Calculated properties

- rock-salt ScS (space group Fm-3m): MACE-MPA-0 (machine-learned potential) formation energy from the elements -1.88 eV atom⁻¹; vs measured: formation enthalpy = -413 kJ/mol (NaCl type, 298 K)
- epsilon-TiH2 (space group I4/mmm): PBE (remark: doubtful: it includes the strain energy of another functional's geometry) formation energy from the elements -0.49 eV atom⁻¹; vs measured: formation enthalpy = -144.3 kJ/mol (298.15 K)
- SnGeS2 (space group P21/m): rev-vdW-DF2 formation energy from the elements -0.48 eV atom⁻¹
- GeSi13 (space group R3m): PBE formation energy from the elements 0.01 eV atom⁻¹
- SnGe2SiO8 (space group C2): MACE-MPA-0 (machine-learned potential) formation energy from the elements -2.01 eV atom⁻¹
- Al2GaSb3 (space group Cc): PBE formation energy from the elements -0.15 eV atom⁻¹
- WMoSe2Te2 (space group Pmn2_1): LDA (remark: doubtful: it includes the strain energy of another functional's geometry) formation energy from the elements -0.35 eV atom⁻¹
- Ba4F4ICl3 (space group I4mm): PBE (remark: doubtful: it includes the strain energy of another functional's geometry) formation energy from the elements -3.18 eV atom⁻¹
- TaMoSe4 (space group Cm), ultrathin sheet, number of layers: 1: rVV10 formation energy from the elements -0.55 eV atom⁻¹
- Al2NP (space group P3m1): PBE formation energy from the elements -0.68 eV atom⁻¹
- LaPdGa3 (space group I-4m2): PET-OMat-S (machine-learned potential) formation energy from the elements -0.71 eV atom⁻¹
- ordered Sc0.5In0.5N (space group P4/mmm): PET-OMAD-S+D3(BJ) (machine-learned potential) formation energy from the elements -1.02 eV atom⁻¹
- Hf3Si3N8 (space group Imm2): LDA (remark: doubtful: it includes the strain energy of another functional's geometry) formation energy from the elements -1.65 eV atom⁻¹
- WMoTe4 (space group Cm): BLYP (remark: doubtful: it includes the strain energy of another functional's geometry) formation energy from the elements 0.02 eV atom⁻¹
- Bi2Sb2STe2Se3 (space group Pm): PBE+D3 (remark: doubtful: it includes the strain energy of another functional's geometry) formation energy from the elements -0.28 eV atom⁻¹
- ordered W0.5Mo0.5N (space group Cm): AM05 (remark: doubtful: it includes the strain energy of another functional's geometry) formation energy from the elements -0.62 eV atom⁻¹
- Pt4Bi7Sb (space group R3): PBE formation energy from the elements -0.26 eV atom⁻¹
- Ta2Nb2AsP3 (space group Cm): r²SCAN formation energy from the elements -0.97 eV atom⁻¹
- TiSiO4 (space group C2): r²SCAN (remark: doubtful: it includes the strain energy of another functional's geometry) formation energy from the elements -3.12 eV atom⁻¹
- ordered W0.5Mo0.5O3 (space group Pmc2_1), ultrathin sheet, number of layers: 1: LAK (remark: doubtful: it includes the strain energy of another functional's geometry) formation energy from the elements -2.22 eV atom⁻¹
- Cd4Mg2Zn2Se3Te5 (space group Pm): r²SCAN formation energy from the elements -0.75 eV atom⁻¹
- Li2Ga2TaVS8 (space group C2/m): PBE (remark: doubtful: it includes the strain energy of another functional's geometry) formation energy from the elements -0.87 eV atom⁻¹
- ordered PbS0.8Se0.2 (space group C2/m): RPBE (remark: doubtful: it includes the strain energy of another functional's geometry) formation energy from the elements -0.51 eV atom⁻¹
- zinc-blende ZnTe: PBE formation energy from the elements -0.47 eV atom⁻¹; vs measured: formation enthalpy = -119.3 kJ/mol (298 K)